Calculated properties

monoclinic ordered PbHf₀.₇₅Ti₀.₂₅O₃ (space group Pc) by r²SCAN with the gap of HSE06, with independent particles => n_max at 532 nm 2.39
tetragonal ordered BaHf₀.₁₂₅Ti₀.₈₇₅O₃ (space group I4mm) by r²SCAN with the gap of HSE06, with independent particles => n_max at 532 nm 2.32
tetragonal ordered BaZr₀.₇₅Ti₀.₂₅O₃ (space group P4/mmm) by r²SCAN with the gap of HSE06, with independent particles => n_max at 532 nm 2.16
orthorhombic barium lead titanium oxide (BaPbTi₂O₆) (space group Amm2) by r²SCAN with the gap of HSE06, with independent particles => n_max at 532 nm 2.48
orthorhombic mercury tantalum oxide (HgTa₂O₆) (space group Pbcn) by r²SCAN with the gap of HSE06, with independent particles => n_max at 532 nm 2.24